DFT results

CdMn2Br6 (P-31m) by BEEF-vdW (remark: doubtful) => hole conductivity effective mass (directional harmonic mean) 1.077 m_0
Mg6PtGa2 (P-62m) by HSE06 (remark: doubtful: it includes the strain energy of another functional's geometry) => formation energy per atom -0.4 eV atom⁻¹
tetragonal Au8Cu intermetallic (I4/mmm, #139), (0 0 1) surface, thickness t = 5.9 Å by HSE06 (remark: doubtful: it includes the strain energy of another functional's geometry) => surface energy 1.1 J m⁻²
1T-tin diselenide by r2SCAN+rVV10 => calculated widest band gap in the vicinity of the Fermi level 0.885 eV, calculated E_gap (HOMO-LUMO) 0.885 eV [expt.: band gap = 1.0 eV (n-type)]